formula	space group	functional	elastic constant C44 [GPa]	Poisson's ratio (Hill average)	longitudinal speed of sound in a polycrystal [km/s]	transverse speed of sound in a polycrystal [km/s]	elastic Debye temperature [K]
WRuAl2	I4/mmm	MACE-MPA-0 (machine-learned potential)	91.66	0.406	5.180	2.062	284.8